{"compound": "Rh-Ni compound RhNi4", "space_group": "I4/m", "method": "r²SCAN", "magnetic moment per atom [μ_B/atom]": 0.79}
{"compound": "TiMnO4 (titanium manganese oxide)", "space_group": "P21/c", "method": "HSE", "theoretical largest spacing between adjacent energy levels near the Fermi level [eV]": 2.144, "theoretical E_LUMO − E_HOMO [eV]": 2.144, "largest on-site spin moment [μ_B]": 2.702}